Task: estimate the HSE06 result for Ti3CuN in P63/mmc (on the lattice of Ti3AuN).
Answer: density of electronic states g(E) within roughly 0.2 eV on either side of the Fermi level 0.522 states/eV per atom

Task: estimate the MACE-MPA-0 (machine-learned potential) result for CuGeF6 in P-1 (remark: without LO-TO splitting).
Answer: highest phonon wavenumber at q = 0 (without LO–TO splitting) 565 cm-1